crystal, symmetry, system, theory, remark, result
"Si0.5Ge0.5(100)-(2×1), with one H on each dimer atom, after adsorbing 6.5 O per nm²", -, "removal of one surface atom as SiO(g), 1.23 nm² cell", rev-vdW-DF2//r2SCAN+rVV10, "not checked against measurements; a rebuilt layer, which a real surface needn't reach; an upper bound; one random arrangement of the alloy", "removal energy (at the easiest site found, with any ligands taken from the surface) 4.49 eV"
one hafnium atom replacing a host atom 3.4 Å beneath the (100) face of ferromagnetic nickel, -, -, rev-vdW-DF2, this method missed its lab check on pure metals, "substitution energy (Hf taken from solid Hf, Ni returned to ferromagnetic solid Ni) -1.27 eV; segregation energy (from the like site 5.2 Å deep, negative if this site is favored) 0.01 eV"
4H-silicon carbide, -, "complex formed by scandium incorporated on the silicon sublattice and scandium incorporated on the silicon sublattice, on two quasi-cubic Si lattice sites, total spin moment 1 μB in the -1 charge state and 0 μB in the -2 charge state", DD-r2SCAN + one-dimensional multiphonon theory with HSE06 coupling, "the pair isn't bound at some charges; from an extrapolated curve; other routes probably dominate; such values missed their lab check badly, and real capture can be far faster", direct multiphonon capture cross-section at 300 K (hole capture at charge -2) 1.2e-16 cm²
β-Si3N4(0001) with 6.0 NH2 and 6.0 NH per nm², -, "reaction N-TaCl4* + N2H4 → N-TaCl3(NHNH2)* + HCl (co-reactant's ligand exchange; following N-H* + TaCl5 → N-TaCl4* + HCl; the grafted Ta is bonded to one N of the surface; one surface proton has also moved), 1.50 nm² cell", HSE06-D3(BJ)//r2SCAN+rVV10, "r2SCAN+rVV10 missed its lab check on barriers; a higher saddle may lie on the way; other bonds change too; the path ends above the lowest product, and the step's own rise may be far lower", "overall barrier (largest rise from any state to a later one, desorption included) 2.18 eV"
α-cristobalite SiO2(101) with a single-silanol density of 4.9 nm⁻², -, "band of the antisymmetric deformation of CH3 bonded to Si (6 modes per cell) at the reacting site before the step O-SiMe3* + WF6 → O-WF5* + SiMe3F (earlier: SiMe3(NMe2) binds at O-H and loses NMe2 as HNMe2), 1.6 nm² per periodic cell", r2SCAN+rVV10, such values missed their lab check in r2SCAN+rVV10, harmonic wavenumber of the band's lowest mode 1434 cm-1; harmonic wavenumber of the band's highest mode 1465 cm-1; harmonic wavenumber (as seen by a field normal to the surface) 1460 cm-1; harmonic wavenumber (as seen by a field parallel to the surface) 1449 cm-1
V_Al near the Al2O3/Al0.25Ga0.75N(0001) interface, -, "d = 4.1 Å from interface 2 into Al0.25Ga0.75N, (000-1) N-face of Al0.25Ga0.75N abutting Al2O3, NN: 4 N", TASK, one site in one model; the defect moves or rebonds away from this site; not converged with the cell's size; the same calculation in HSE06 missed its lab check, effective correlation energy U (charge +3) 0.76 eV
bare (111)-oriented aluminum surface, -, "surface Al atom (bonded to 9 Al, and to Co of the adsorbate; 0.1 Å above the adsorbate-free surface's top heavy atom) beside the adsorbed product of the step CoCp2 → Co(C5H5)* + C5H5*, areal coverage of 0.91 per square nanometer", RPBE ΔSCF on r2SCAN+rVV10 geometries, "its lab check passed, but had no case like this; the product may have lower forms", "core-level Al 2p3/2 binding energy (from the Fermi level, calibrated to one measured line) 72.83 eV; core-level Al 2p3/2 binding-energy shift (relative to the substrate's own line) 0.19 eV"
bare In0.5Ga0.5As(110), -, "O atom (bonded to 2 H, and to Ga of the surface) of intact adsorbed H2O, coverage 0.69 per nm²", PBEsol ΔSCF on r2SCAN+rVV10 geometries, not checked against measurements; the alloy is an ordered stand-in, core-level O 1s binding-energy shift (relative to O bonded to 2 H in gaseous H2O) -1.58 eV
cubic silver, Fm-3m, substitutional beryllium impurity, PBEsol, this method missed its lab check, isotropic principal value of the elastic dipole (positive if it expands the crystal) -4.6 eV
"wz-Al0.75Sc0.25N:Zn,Hf with 4.17% Zn and 4.17% Hf as percentages of all cation sites", -, "σ = 0, Al32Sc12Hf2Zn2N48 SQS (one configuration), homogeneous P reversal, wurtzite → h-BN-like → inverted wurtzite", r2SCAN+rVV10, not checked against measurements, "switching barrier 98.9 meV per formula unit; energy of the reversed state relative to the start, with the dopants left in place 10.6 meV per formula unit; spontaneous polarization (half the charge switched along c) 113.1 μC/cm²"
substitutional Zn at a site 3.6 Å below the Cu(100) surface, -, -, BEEF-vdW on rescaled rev-vdW-DF2 geometries, the same calculation in rev-vdW-DF2 missed its lab check on pure metals, "substitution energy (Zn taken from solid Zn, Cu returned to solid Cu) -0.24 eV; segregation energy (from the like site 5.4 Å deep, negative if this site is favored) 0.00 eV"
reactant-side complex of the gas-phase abstraction Sn(N(CH3)2)4 + OH = Sn(CH3NCH2)(N(CH3)2)3 + H2O, -, doublet state, ωB97X-D3(BJ), -, entropy at 298 K and 1 bar relative to the separated reactants -120.7 J/(mol K); Sn-O distance (additional bond between the two reactants) 1.98 Å; Sn-O Mayer bond order (additional bond between the two reactants) 0.97; total Hirshfeld charge on the first reactant's atoms 0.26 e; net spin population on the first reactant's atoms 1.00
clean AlN(10-10), -, "reaction In(CH3)3(g) → In(CH3)2* + CH3* (dissociative adsorption; In(CH3)2 goes to the N atom and CH3 to the Al atom) at two top atoms that face each other across a trough (bare Al and bare N), 1.23 nm² cell", r2SCAN+rVV10, this method missed its lab check on barriers; no saddle was found; the barrier from the intact adsorbed state is unknown, activation barrier (from the start of the path) 0.00 eV
amorphous In-Ga oxide (In:Ga = 1:5), -, "O atom (bonded to 1 In and 2 Ga; 3.37 Å from the defect) at an O vacancy (charge +2; the missing O was bonded to 3 Ga; nearest metals Ga at 2.2 Å, Ga at 2.3 Å, Ga at 2.3 Å, Ga at 3.4 Å and In at 3.4 Å)", r2SCAN, "such values missed their lab check; a learned potential made the glass; the sign means little, as η is near 1", quadrupole coupling C_Q of ¹⁷O -5.51 MHz; field-gradient asymmetry η 0.91
amorphous HfOF2, -, "reaction Hf* + 4 F* + 2 C2H6(g) → Hf vacancy + HfF2(C2H5)2(g) + 2 HF(g) at a top Hf atom (originally bonded to 6 F), 1.39 nm² cell", HSE06-D3(BJ)//r2SCAN+rVV10, r2SCAN+rVV10 missed its lab check on which materials etch; one site of one small amorphous model, overall reaction energy per atom removed 7.17 eV
elementary step AlH2(CH2CHCH2)* + * → AlH2* + CH2CHCH2* on Al-terminated Ni2Al3(10-11), -, -, harmonic transition-state theory on RPBE//rev-vdW-DF2, "the barrier may be too low, as DFT didn't follow the whole path", "log10 of the forward rate constant in s⁻¹ (200 °C) 9.4; log10 of the forward rate constant in s⁻¹ (300 °C) 10.1; log10 of the forward rate constant in s⁻¹ (400 °C) 10.6; log10 of the backward rate constant in s⁻¹ (300 °C, per site at unit coverages) 6.0; log10 of the reaction probability per collision from the gas (300 °C) 0.0"
uncoated rutile-phase GeO2(110), -, "ordered monolayer of the phosphonic acid C12H27O3P (R-PO(OH)2 → RPO3H* + H*, R = dodecyl, H* on a surface anion), 3.74 molecules/nm², 2 per cell", BEEF-vdW on rev-vdW-DF2 geometries, not checked against measurements; sensitive to the slab's thickness, "reaction energy per molecule (from the uncoated surface and the gas, negative if favourable) -2.53 eV"
non-polar orthorhombic HfO2 (space group Pbcn) co-doped with 3.12 cat.% Sr and 3.12 cat.% Mo, -, "zero stress, one Hf30SrMoO64 special quasirandom structure (SQS)", r2SCAN+rVV10, -, mean Bader charge of Sr 1.61 e; mean Bader charge of Hf 2.73 e; mean Bader charge of Mo 2.90 e; mean Bader charge of O -1.35 e
HCl-induced Zr–O bond scission in Zr(OSiH3)2(OH)-OSiH3 (a cluster representing zirconium silicate) in water, -, "microsolvated by 3 additional H2O, c(preassociated etchant) = 1 mol/L, entering ligand first adds to the metal center", PBE0-D3(BJ)/SMD//B3LYP-D4, "this method missed its lab check; includes the metal's uptake of water; the metal may hold too few waters; forms with a further bridge, which can be much lower, were left out", "Gibbs energy of the reactant complex relative to the separated reactants (25 °C) -56.8 kJ/mol; Gibbs energy of the first transition state relative to the separated reactants (Zr-Cl forms, 25 °C) -10.3 kJ/mol; Gibbs energy of the first intermediate relative to the separated reactants (with the bond whole and a new group other than water on the metal, 25 °C) -54.1 kJ/mol; Gibbs energy of the second transition state relative to the separated reactants (3 H transfers, 25 °C) -9.7 kJ/mol; Gibbs energy of the second intermediate relative to the separated reactants (with the bond whole and a new group other than water on the metal, 25 °C) -23.1 kJ/mol; Gibbs energy of the third transition state relative to the separated reactants (Zr-O breaks, 25 °C) 7.9 kJ/mol"
sinoite (disilicon dinitride oxide), -, "iron interstitial defect, in the energetically most favorable arrangement on its migration route", r2SCAN, not checked against measurements, "relaxation volume (charge +2, Fermi level at the valence band top) -12.3 Å³; relaxation volume (charge +2, Fermi level at the conduction band bottom) 9.0 Å³"
non-crystalline Ga2O3, -, "O atom (bonded to 3 Ga at 1.79 to 1.93 Å), defect-free, melt-quenched sample 7", r2SCAN, "such values missed their lab check; a learned potential made the glass; the sign means little, as η is near 1", quadrupole coupling C_Q of ¹⁷O -4.60 MHz; field-gradient asymmetry η 0.96
transition state for the gas-phase ligand-exchange reaction Pt(CH3)2(CO)2 + SiCl(CH3)3 → Pt(CH3)Cl(CO)2 + Si(CH3)4, -, along the singlet reaction coordinate, ωB97X-D3(BJ), -, magnitude of the imaginary frequency 225 cm-1; H-Si distance (additional bond between the two reactants) 1.95 Å; H-Si Mayer bond order (additional bond between the two reactants) 0.15; total Hirshfeld charge on the first reactant's atoms 0.25 e
gaseous SiF3(hmds), -, name: (bis(trimethylsilyl)amino)trifluorosilane, r2SCAN-D4//ωB97X-D3(BJ), not checked against measurements; the ion is at best metastable; a dipole-bound anion wouldn't show in this basis, adiabatic electron affinity -0.61 eV
ferroelectric o-phase (Pca21) Hf0.5Zr0.5O2 (001) layer between two grounded Mo (110) contacts, -, "8 cation planes thick, ordered alloy, bcc Mo strained to fit the film, abrupt single-domain model, polarization counted from cubic fluorite, with Pt in place of the metal of the electrode's first plane at its top interface, at the top electrode", PBEsol on r2SCAN+rVV10 geometries, the same calculation in r2SCAN+rVV10 missed its lab check; an electrode reconstructed; includes any change in the interface's bonding, change in the electron barrier on polarization switching (pointing away from the electrode minus toward it) -0.93 eV
clean RuAl(110) surface, -, "ordered monolayer of the alkyne C20H38 (R-C≡CH → RCC* + ½ H2, R = octadecyl), 3.99 molecules/nm², 1 per cell", optB88-vdW on rev-vdW-DF2 geometries, not checked against measurements; r2SCAN+rVV10's magnetism here may be an artefact; noisy by about 0.05 eV, work function of the uncoated surface 4.92 eV
hexagonal hafnium, P63/mmc, Mo substituting for Hf at the I2 intrinsic stacking fault on (0001), RPBE on r2SCAN geometries, not checked against measurements; a lower structure may be missing, "segregation energy (on the site nearest the fault plane, negative if bound) -0.114 eV"
the gas-phase protolysis Al(CH3)2Cl + PH3 → Al(CH3)2(PH2) + HCl, -, -, ωB97M-V//ωB97X-D3(BJ), -, Eckart tunneling factor at the highest transition state (100 °C) 1; Eckart tunneling factor at the highest transition state (200 °C) 1; Eckart tunneling factor at the highest transition state (300 °C) 1; Eckart tunneling factor at the highest transition state (400 °C) 1
Si dangling bond (backed by three O) with Al in place of the Si near the interface of SiO2 on Si0.75Ge0.25(001) strained to Si, -, 3.6 Å into the a-SiO2 from interface 2, HISS, one site in one model; a hybrid's energy for a metal is a doubtful reference; not checked against measurements, passivation reaction energy (negative if exothermic) exchanging atoms with fcc Al and Si (Fermi level at mid-gap of Si0.75Ge0.25) -2.26 eV
wurtzite gallium nitride, -, "complex formed by magnesium incorporated on the gallium sublattice and a beryllium interstitial defect, charge +1, Cs symmetry, local vibrational mode: the 4th highest of 8, in a phonon gap", r2SCAN, -, share of the mode's kinetic energy (on the defect's Be) 0.25; share of the mode's kinetic energy (on an N 1.71 Å from the defect's Be) 0.18; share of the mode's kinetic energy (on a Mg 2.26 Å from the defect's Be) 0.15; share of the mode's kinetic energy (on an N 1.66 Å from the defect's Be) 0.09; share of the mode's kinetic energy (on an N 1.67 Å from the defect's Be) 0.07; share of the mode's kinetic energy (on a nearby N) 0.06
monoclinic ZrO2, P21/c, "N on O's site next to Ta on Zr's site, charge -1, spin 1/2, on the O site with 4 Zr at a mean 2.21 Å, about C1 symmetry, nucleus: Zr with 6 O at 2.08 to 2.29 Å and 1 N at 2.12 Å, 3.93 Å from the atom with the most spin", r2SCAN on HSE06 geometries, "not checked against measurements; the sign means little, as η is near 1", quadrupole coupling eQVzz/h of ⁹¹Zr 29.1 MHz
the reaction SiBr3N(CH3)2* → SiBr2N(CH3)2* + Br* on Si-terminated ZrSi2(021) (axes c < a < b), -, -, RPBE//rev-vdW-DF2, -, energy of the transition state relative to the gas-phase reactant 0.93 eV
the reaction HI* → H* + I* on Rh(111) precovered with 9.9 CO per nm², -, 1.01 nm² cell, rev-vdW-DF2, this method missed its lab check on clean surfaces' barriers; any barrier to entering the layer is left out, energy of the transition state relative to the gas-phase reactant 0.03 eV